Computed values

Within harmonic transition-state theory on RPBE//rev-vdW-DF2, the reaction Mo(C6H6)2* + O* → Mo(cyclo[CCHCHCHCHCH])(C6H6)* + OH* on Mo(110) is found to have a log10 of the forward rate constant in s⁻¹ at 200 °C, per site at unit coverages of -1.6, a log10 of the forward rate constant in s⁻¹ at 300 °C, per site at unit coverages of 0.9, a log10 of the forward rate constant in s⁻¹ at 400 °C, per site at unit coverages of 2.7 and a lg(k_rev/s⁻¹) at 300 °C, site-normalised, unit coverages of -11.2.

the reaction Ru(PhEt)(chd)* → Ru(chd)* + PhEt* on Ru(0001) precovered with 10.1 H per nm² (1.59 nm² cell, PhEt: ethylbenzene, chd: 1,3-cyclohexadiene) was studied in harmonic transition-state theory on r²SCAN+rVV10//rev-vdW-DF2 (remark: the same calculation in rev-vdW-DF2 missed its lab check on clean surfaces' barriers; the search may have missed a lower arrangement of the layer; the path may rise further; only an estimate, as no saddle converged; may be too fast, as any rise to the separated fragments isn't counted), where its 200 °C forward rate constant, log10(k/s⁻¹) equals -2.4, its 300 °C forward rate constant, log10(k/s⁻¹) equals 0.2 and its 400 °C forward rate constant, log10(k/s⁻¹) equals 2.0.